Crystal  Case  Method  Remark  Result
gas-phase reaction GeMe3(SiCl3) → GeMe3 + SiCl3  -  a collision-limit estimate on r²SCAN-D4//PBE0-D3(BJ)  not checked against measurements  log10 of the upper-bound first-order rate constant (s⁻¹) in the high-pressure limit at 200 °C -13.7; log10 of the upper-bound first-order rate constant (s⁻¹) in the high-pressure limit at 300 °C -7.9; log10 of the upper-bound first-order rate constant (s⁻¹) in the high-pressure limit at 400 °C -3.8
hydroxylated hexagonal La2O3(0001), with 10.0 OH per nm²  band of the bend of OH bonded to three La (mixed with the skeletal bend at OH bonded to three La; antisymmetric La-O stretch of OH bonded to three La; the 6th highest in wavenumber of 6 such; 10 modes per cell), 1.2 nm² cell  DFT-PBEsol  not checked against measurements; one of several forms of this termination; less sure, as it couples to atoms that were held  infrared intensity per cell for polarization perpendicular to the surface 42 km/mol